{"formula": "Bi3SbS6", "case": "isolated sheet", "xc": "HSE06@PBE", "remark": "doubtful", "ionization energy [eV]": 5.9}
{"formula": "ordered Cd0.2Zn0.8Se", "sg": "I-4m2", "case": "(1 0 0) slab, 8.0 Å film", "xc": "PBEsol+D3(BJ)", "ionization energy [eV]": 5.6}
{"formula": "GaSb", "case": "film, in (110) orientation,, about 9 Å thick", "xc": "DFT (LDA)", "ionization energy [eV]": 4.7}
{"formula": "ordered Mg0.5Cd0.5S", "sg": "P3m1", "case": "(11-20) slab, 8.1 Å film", "xc": "DFT (r2SCAN)", "ionization energy [eV]": 6.6}